LiNa2SbO4 (#187), (11-20) slab, 3.6 Å film / PBEsol / electron affinity 4.12 eV
RuNiCo (#44) / PBEsol / volume 11.2 Å³/atom
Ge5SiN8 (I-4), neutral Ge vacancy (site 1 of 2), 28-atom cell / PBEsol / theoretical widest gap near the Fermi level 1.263 eV / theoretical gap between filled and empty levels 0.000 eV
Pd3PtSi3Ge (#9) / PET-OMat-S (machine-learned potential) / transverse speed of sound in a polycrystal 2.495 km/s / elastic Debye temperature 333.6 K
B20 MnGe, (001) slab, 4.7 Å film / PBEsol / work function 4.44 eV
K2SbNbO6 (#25), neutral vacancy on the antimony sublattice (V_{Sb}), 40-atom cell / PBEsol / largest spin moment on one atom 0.512 μB
InBi2SbTe6, neutral vacancy on the bismuth sublattice (V_{Bi}) (site 1 of 2) in a sheet, 20-atom cell, from the pure elements / PBEsol / formation energy 1.88 eV
Au4Ti (#87), tantalum replacing titanium (Ta_{Ti}), 25% Ta / PBE (remark: doubtful) / density of states within about 0.4 eV of the Fermi level 0.551 states/eV per atom